Simulation summary

| Crystal | Symmetry | Theory | Renormalised Coulomb pseudopotential (phonon energy 25 meV) |
|---|---|---|---|
| PrSi | Pnma | a calculation of the electrons' pair interaction (RPA screening on LDA's bands, with Morel-Anderson retardation) | 0.13 |
| Hf2CS MAX phase | P6_3/mmc | a calculation of the electrons' pair interaction (RPA screening on LDA's bands, with Morel-Anderson retardation) | 0.05 |
| B2 CoAl | - | a calculation of the electrons' pair interaction (RPA screening on LDA's bands, with Morel-Anderson retardation) | 0.09 |
| TaVB4 | P6/mmm | a calculation of the electrons' pair interaction (RPA screening on LDA's bands, with Morel-Anderson retardation) | 0.11 |
| HfNi4Pd | F-43m | a calculation of the electrons' pair interaction (RPA screening on LDA's bands, with Morel-Anderson retardation) | 0.12 |